Calculated properties

According to PBEsol, a neutral lanthanum self-interstitial in LaCeCl6 (space group No. 174) (24-atom host supercell, chemical potentials taken from the elemental phases) has a formation energy E_f of 0.4 eV.
At the PBE level, NiCuAl2 (space group P4/mmm) (remark: without LO-TO splitting) shows a highest optical phonon frequency at Γ of 347 cm-1.